- C7H4BrF2NO (P212121): HSE06 theoretical energy band gap 4.92 eV
- Ti₃SnN₂ (titanium tin nitride) (P6₃/mmc): HSE06 theoretical energy band gap 0.00 eV
- Lu₂GeBr₂ (R3̄m): HSE06 theoretical energy band gap 0.52 eV
- Na₅AuSe₁₂ (sodium gold selenide) (P2₁): HSE06 theoretical energy band gap 1.53 eV
- Mo₂N (molybdenum nitride) (Pmm2): HSE06 theoretical energy band gap 0.00 eV; vs experimental value: Mo2N (phase not stated): band gap 0 eV (a metal, no gap)
- Tl₂MnF₅ (thallium manganese fluoride) (P4/mmm): HSE06 theoretical energy band gap 3.75 eV
- Sr2SnO2S2 (C2/m): HSE06 theoretical energy band gap 3.48 eV
- CoNi₂PtN (cobalt nickel platinum nitride) (P4/mmm): r²SCAN theoretical energy band gap 0.00 eV
- In(TeO₃)F (P2₁/c): GW (G₀W₀@r²SCAN) theoretical energy band gap 5.61 eV
- Hg2Br3F (C2/m): HSE06 theoretical energy band gap 3.25 eV
- RuIrGaGe (ruthenium iridium gallium germanide) (F4̄3m): HSE06 theoretical energy band gap 0.00 eV
- KCuTeBr₆ (C2): HSE06 theoretical energy band gap 2.24 eV
- Cs₂Y₂UTe₆ (cesium yttrium uranium telluride) (C2/m): HSE06 theoretical energy band gap 1.73 eV
- Li₂PbNpS₄ (lithium lead neptunium sulfide) (P2/m): HSE06 theoretical energy band gap 1.45 eV
- FrCo₅Se₈ (francium cobalt selenide) (C2/m): HSE06 theoretical energy band gap 0.41 eV
- NaMn(CO₃)(PO₄) (P2₁): HSE06 theoretical energy band gap 3.54 eV
- C₂₀H₃₀N₁₀P₂PtS₂ (P1̄): r²SCAN+rVV10 theoretical energy band gap 2.67 eV
- Cu2MoO4(SeO3) (P21/c): HSE06 theoretical energy band gap 3.46 eV
- SrGeSe₂ (Pmc2₁): HSE06 theoretical energy band gap 1.17 eV
- Ba3In2Sb4 (C2/m): HSE06 theoretical energy band gap 0.00 eV
- intermetallic Sc₄PdZnAl₂ (R3̄m): r²SCAN theoretical energy band gap 0.00 eV
- La3Hg2 (I4/mmm): r²SCAN theoretical energy band gap 0.00 eV
- PTeCl₉ (Ima2): HSE06 theoretical energy band gap 2.87 eV
- NaCa₂InF₈ (sodium calcium indium fluoride) (Pmmm): HSE06 theoretical energy band gap 6.17 eV
- La₃CuGeSe₇ (P6₃): HSE06 theoretical energy band gap 2.15 eV; vs experimental value: band gap 2.0 eV (hexagonal, approximate value)
- YAg₂ScS₄ (yttrium silver scandium sulfide) (P2/m): HSE06 theoretical energy band gap 2.51 eV
- Ba₃Ta₅O₁₅ (barium tantalum oxide) (P4/mbm): HSE06 theoretical energy band gap 0.00 eV
- Ba2LaGaS5 (P-1): HSE06 theoretical energy band gap 3.14 eV
- Ag₃CrBr₂Cl₆ (C2/m): HSE06 theoretical energy band gap 0.49 eV
- AcB₁₂H₁₂ (P31c): HSE06 theoretical energy band gap 0.00 eV
- SnAsSe3 (P63mc): HSE06 theoretical energy band gap 0.00 eV
- CaInGe (calcium indium germanide) (P6̄2m): r²SCAN theoretical energy band gap 0.00 eV